| Formula | Space group | Method | Result |
|---|---|---|---|
| Cu3SeS | P6_3mc, #186 | r2SCAN meta-GGA | bare conduction-electron plasma energy Ep 3.38 eV; lowest of the three principal unscreened plasma energies 3.10 eV; lowest plasmon energy ħω_pl 1.71 eV; width of the transparent region above the plasmon frequency 0.29 eV; fraction of incident sunlight absorbed by an opaque specimen 58 %; daylight transmittance of a 10 nm film 73 % |
| TbPtIn | P-62m, #189 | r2SCAN meta-GGA | bare conduction-electron plasma energy Ep 3.84 eV; lowest of the three principal unscreened plasma energies 3.12 eV; lowest plasmon energy ħω_pl 14.11 eV; fraction of incident sunlight absorbed by an opaque specimen 46 %; daylight transmittance of a 10 nm film 24 %; width of the photon-energy range with hyperbolic dispersion 0.00 eV |
| Pd3Pt2Au | P4/mmm | r2SCAN meta-GGA | bare conduction-electron plasma energy Ep 6.00 eV; lowest of the three principal unscreened plasma energies 5.39 eV; plasmonic quality factor −ε1/ε2 at 633 nm 0.91; fraction of incident sunlight absorbed by an opaque specimen 24 %; daylight transmittance of a 10 nm film 22 %; width of the photon-energy range with hyperbolic dispersion 0.00 eV |
| Sc12Ni6Te | Im-3, #204 | r2SCAN meta-GGA | bare conduction-electron plasma energy Ep 1.86 eV; lowest plasmon energy ħω_pl 13.51 eV; fraction of incident sunlight absorbed by an opaque specimen 46 %; daylight transmittance of a 10 nm film 24 %; ⟨ε2^inter⟩ (800–2500 nm) 37 |
| Pd6Ag2Sn | C2/m, #12 | r2SCAN meta-GGA | bare conduction-electron plasma energy Ep 4.90 eV; lowest of the three principal unscreened plasma energies 4.52 eV; plasmonic quality factor −ε1/ε2 at 633 nm 0.46; fraction of incident sunlight absorbed by an opaque specimen 35 %; daylight transmittance of a 10 nm film 28 %; width of the photon-energy range with hyperbolic dispersion 0.00 eV |
| Cu4Au4Sn | I4/m | r2SCAN meta-GGA | bare conduction-electron plasma energy Ep 6.54 eV; lowest of the three principal unscreened plasma energies 6.07 eV; plasmonic quality factor −ε1/ε2 at 633 nm 0.99; fraction of incident sunlight absorbed by an opaque specimen 25 %; daylight transmittance of a 10 nm film 30 %; width of the photon-energy range with hyperbolic dispersion 0.00 eV |
| Sr2CuAu6Al | C2/m, #12 | r2SCAN meta-GGA | bare conduction-electron plasma energy Ep 4.14 eV; lowest of the three principal unscreened plasma energies 3.43 eV; lowest plasmon energy ħω_pl 8.15 eV; plasmonic quality factor −ε1/ε2 at 633 nm 0.48; fraction of incident sunlight absorbed by an opaque specimen 35 %; daylight transmittance of a 10 nm film 32 % |
| Zr6CO2N3 | C2/m | r2SCAN meta-GGA | bare conduction-electron plasma energy Ep 4.94 eV; lowest of the three principal unscreened plasma energies 4.42 eV; lowest plasmon energy ħω_pl 15.27 eV; plasmonic quality factor −ε1/ε2 at 633 nm 1.7; fraction of incident sunlight absorbed by an opaque specimen 25 %; daylight transmittance of a 10 nm film 40 % |
| Ag5MgS4 | Immm, #71 | r2SCAN meta-GGA | bare conduction-electron plasma energy Ep 2.65 eV; lowest of the three principal unscreened plasma energies 2.12 eV; lowest plasmon energy ħω_pl 1.47 eV; width of the transparent region above the plasmon frequency 0.06 eV; fraction of incident sunlight absorbed by an opaque specimen 73 %; daylight transmittance of a 10 nm film 76 % |
| Sr2CaPd4Sn3 | P-4m2 | r2SCAN meta-GGA | bare conduction-electron plasma energy Ep 3.67 eV; lowest of the three principal unscreened plasma energies 2.71 eV; lowest plasmon energy ħω_pl 11.76 eV; plasmonic quality factor −ε1/ε2 at 633 nm 0.70; fraction of incident sunlight absorbed by an opaque specimen 41 %; daylight transmittance of a 10 nm film 50 % |
| Rh4Sn3P | Pm, #6 | r2SCAN meta-GGA | bare conduction-electron plasma energy Ep 3.91 eV; lowest of the three principal unscreened plasma energies 2.21 eV; lowest plasmon energy ħω_pl 17.56 eV; fraction of incident sunlight absorbed by an opaque specimen 48 %; daylight transmittance of a 10 nm film 26 %; width of the photon-energy range with hyperbolic dispersion 0.00 eV |
| PtCu9Au2 | P4/mmm, #123 | r2SCAN meta-GGA | bare conduction-electron plasma energy Ep 6.28 eV; lowest of the three principal unscreened plasma energies 6.14 eV; plasmonic quality factor −ε1/ε2 at 633 nm 0.92; fraction of incident sunlight absorbed by an opaque specimen 26 %; daylight transmittance of a 10 nm film 32 %; width of the photon-energy range with hyperbolic dispersion 0.00 eV |
| In10GaSn4 | I4/m, #87 | r2SCAN meta-GGA | bare conduction-electron plasma energy Ep 5.27 eV; lowest of the three principal unscreened plasma energies 5.06 eV; lowest plasmon energy ħω_pl 11.65 eV; plasmonic quality factor −ε1/ε2 at 633 nm 0.71; fraction of incident sunlight absorbed by an opaque specimen 24 %; daylight transmittance of a 10 nm film 17 % |
| ScPd2Sb | I4/mmm | r2SCAN meta-GGA | bare conduction-electron plasma energy Ep 1.93 eV; lowest of the three principal unscreened plasma energies 1.85 eV; lowest plasmon energy ħω_pl 12.32 eV; fraction of incident sunlight absorbed by an opaque specimen 47 %; daylight transmittance of a 10 nm film 24 %; width of the photon-energy range with hyperbolic dispersion 0.00 eV |
| Cu2PtAl | I-4m2 | r2SCAN meta-GGA | bare conduction-electron plasma energy Ep 7.13 eV; lowest of the three principal unscreened plasma energies 6.32 eV; lowest plasmon energy ħω_pl 18.17 eV; plasmonic quality factor −ε1/ε2 at 633 nm 0.86; fraction of incident sunlight absorbed by an opaque specimen 30 %; daylight transmittance of a 10 nm film 36 % |
| BaNi2P2 | I4/mmm, #139 | r2SCAN meta-GGA | bare conduction-electron plasma energy Ep 4.96 eV; lowest of the three principal unscreened plasma energies 3.11 eV; lowest plasmon energy ħω_pl 13.09 eV; plasmonic quality factor −ε1/ε2 at 633 nm 0.12; fraction of incident sunlight absorbed by an opaque specimen 47 %; daylight transmittance of a 10 nm film 53 % |